Simulation summary

| Compound | Symmetry | Case | Method | Remark | Result |
|---|---|---|---|---|---|
| NbIrSi | Pnma | (001) surface, 14.5 Å film | DFT (LDA) | - | work function φ 4.31 eV |
| monoclinic tungsten monoboride (WB) | #15 | O_i⁰ defect, supercell of 32 atoms, under tungsten-rich conditions | DFT-r2SCAN | - | defect formation enthalpy ΔH_f 2.39 eV |
| tetragonal RhNb | #123 | (110) facet, d_slab = 10.0 Å | DFT-r2SCAN | - | density of states within about 0.2 eV of the Fermi energy 0.935 states/eV per atom |
| 4H-carborundum | #186 | Sb_Si defect (site 2 of 2), site fraction 1/16 | MS2 | doubtful: it includes the strain energy of another functional's geometry | ΔE_sub 4.89 eV |